Computed values

Formula; Space group; Case; Method; Remark; Result
MgCd5Zn6S9Se3; Cm; far pair; r²SCANh; doubtful: it includes the strain energy of another functional's geometry; interaction energy of the pair (negative for attraction) 0.161 eV
orthorhombic CaSiN2; Pna21; C incorporated on the N sublattice (C_N) (site 1 of 2), 1 in 16; BLYP; -; "net spin moment of the cell 1 μB; largest spin moment on one atom 0.631 μB"
monoclinic K2WO3S; C2/m; neutral W monovacancy (V_W), 28-atom cell; HSE06 hybrid DFT; -; "calculated widest gap near the Fermi level 3.885 eV; calculated gap between filled and empty levels 3.885 eV"
RbTl4AgO2S; P4/mmm; -; PBEsol+D3(BJ); doubtful: it includes the strain energy of another functional's geometry; energy of mixing from Rb5AgO2S and Tl5AgO2S in the P4/mmm structure 3.698 meV/atom
trigonal TaSi2; P3212; vanadium incorporated on the Si sublattice, 1 in 18; rev-vdW-DF2; -; density of states within about 0.4 eV of the Fermi level 0.350 states/eV per atom
hexagonal LaH3O3; P63/m; -; GW (G0W0 from PBEsol); -; calculated band gap 5.35 eV
(0 0 1) monoclinic Au2Ag3 surface; C2/m; 9.1 Å film; DFT (PBEsol); -; surface energy 1.25 J/m2
α-MoB2; -; Pd incorporated on the Mo sublattice (Pd_Mo), 4.17% Pd; DFT (PBEsol); -; density of states within about 0.4 eV of the Fermi level 0.435 states/eV per atom
hexagonal Mg2Cu3Ge; P63/mmc; Cd incorporated on the Mg sublattice (Cd_Mg), 1 in 12; MACE-MPA-0 (machine-learned potential); -; substitution energy 0.51 eV
trigonal LaPdHg; P31m; -; HSEsol; -; density of states within about 0.4 eV of the Fermi level 0.557 states/eV per atom
(1 1 0) cubic MgScRhPd surface; F-43m; 8.9 Å film; DFT (PBEsol); doubtful; density of states within about 0.2 eV of the Fermi level 0.482 states/eV per atom
monoclinic Ba2MgB2S6; C2/m; neutral interstitial Ba (Ba_i), 33-atom cell; HSE06 hybrid DFT; -; "calculated widest gap near the Fermi level 2.870 eV; calculated gap between filled and empty levels 2.870 eV"
IrRh3; I4/mmm; (100) surface, 5.7 Å film; DFT (PBEsol); -; work function 5.18 eV
rhombohedral BaPd2Al; R-3m; neutral Ba monovacancy (V_Ba), 52-atom cell, from the pure elements; DFT (PBEsol); -; formation energy 3.10 eV
(0 0 1) orthorhombic YZr5In6 surface; Immm; 6.7 Å film; r2SCAN meta-GGA; -; density of states within about 0.2 eV of the Fermi level 1.192 states/eV per atom
LN-type ZnTiO3; -; -; DFT (PBEsol); -; "shear modulus (Hill average) 75.49 GPa; Young's modulus (Hill average) 200.6 GPa; elastic constant C11 331.9 GPa; elastic constant C12 171.2 GPa; elastic constant C13 127.5 GPa; elastic constant C33 262.6 GPa"
tetragonal MnFeCu2Te4; P-42m; -; DFT (PBEsol); not the ground state; net magnetic moment 0.64 μB/atom
Cs2TlVF6; -; (110)-oriented film, about 13 Å thick, with Br for the outermost F; r2SCAN meta-GGA; -; net magnetic moment 0.20 μB/atom
triclinic SrCaIn2Al2Te5Se3; P1; -; PET-MAD-S 1.6+D3(BJ) (machine-learned potential); -; bulk modulus 28 GPa
(1 1 0) tetragonal TaW2Mo surface; P4mm; 4.5 Å film; HSE12s; -; calculated band gap 0.00 eV
tetragonal Ti5CuNi2; I4/mmm; -; r2SCAN meta-GGA; -; formation energy -0.11 eV/atom
(1 0 0) tetragonal FrLiMgTe2 surface; I-4m2; 6.9 Å film; HSE06 hybrid DFT; doubtful: the cells may differ in a second way, such as a distortion that only some of them made, so their differences needn't come from the stated change; electron affinity 2.78 eV
orthorhombic TiTaRuCo; Pmmm; Pd incorporated on the Co sublattice (Pd_Co), 1 in 8; r2SCAN meta-GGA; -; "lattice constant a 3.075 Å; lattice constant b 4.374 Å; lattice constant c 4.389 Å; mean distance from the doped site to its 8 nearest neighbours 2.738 Å; change in volume per atom 0.830 %"
tetragonal BaMg4Ge2Si; P4/mmm; neutral Ge monovacancy (V_Ge), 32-atom cell, from the pure elements; r2SCAN meta-GGA; -; formation energy 2.04 eV
Ta2MoN3; P-62m; neutral N vacancy, 36-atom cell; DFT (PBEsol); -; density of states within about 0.4 eV of the Fermi level 0.454 states/eV per atom
rhombohedral GeSi11; R3; In incorporated on the Ge sublattice (In_Ge), 1 in 4; AM05; doubtful: it includes the strain energy of another functional's geometry; substitution energy 1.16 eV
Pb6SSe3Te2; Pmm2; Au substituting for Pb (site 1 of 6), 1 in 24; MACE-MPA-0 (machine-learned potential); -; substitution energy 1.25 eV
orthorhombic MnFe5Co6; Immm; neutral Fe monovacancy (V_Fe) (site 2 of 3), 24-atom cell; r²SCAN+rVV10; -; "density of states within about 0.4 eV of the Fermi level 0.422 states/eV per atom; spin polarisation near the Fermi level -37.20 %; net spin moment of the cell 52.97 μB; largest spin moment on one atom 3.385 μB"
(1 0 1) tetragonal Co2TlSe2 surface; I4/mmm; 3.6 Å film; DFT-LDA; doubtful; work function 4.56 eV
monoclinic Na5HClF3; Cm; -; vdW-DF2; doubtful: it includes the strain energy of another functional's geometry; energy of mixing from Na5HF4 and Na5HCl4 in the C2/m structure 41.42 meV/atom
TiCrCo2; P4/mmm; neutral Co-on-Cr antisite, 32-atom cell; DFT (PBEsol); -; "density of states within about 0.4 eV of the Fermi level 0.834 states/eV per atom; spin polarisation near the Fermi level 19.44 %; net spin moment of the cell 30.53 μB; largest spin moment on one atom 2.131 μB"
BaMn2PAs; I4mm; Ga substituting for Mn, 1 in 10; r²SCAN+rVV10; doubtful: the cells may be in different spin or electronic states, so their differences needn't come from the stated change; density of states within about 0.4 eV of the Fermi level 0.510 states/eV per atom